In2Al2As3N in Amm2
functional: r2SCAN meta-GGA
ΔHf: -0.39 eV/atom

NiAu3In8 in Pm-3m
functional: OFR2
ΔHf: -0.27 eV/atom

BaOsRuO6 in P312
functional: LAK
remark: doubtful: it includes the strain energy of another functional's geometry
ΔHf: -1.71 eV/atom

LaGa3Al2 in P-3m1
functional: MACE-MPA-0 (machine-learned potential)
ΔHf: -0.37 eV/atom

HfZrZnIn in P4mm
functional: r2SCAN meta-GGA
ΔHf: -0.28 eV/atom

Hf2ZrC2N in I4mm
functional: HSE06 hybrid DFT
remark: doubtful: it includes the strain energy of another functional's geometry
ΔHf: -1.35 eV/atom

CdZnSn in P63mc
functional: MS1
remark: doubtful: it includes the strain energy of another functional's geometry
ΔHf: 0.09 eV/atom

ordered Sn0.125Si0.875C in P-4m2
functional: r2SCAN meta-GGA
ΔHf: -0.17 eV/atom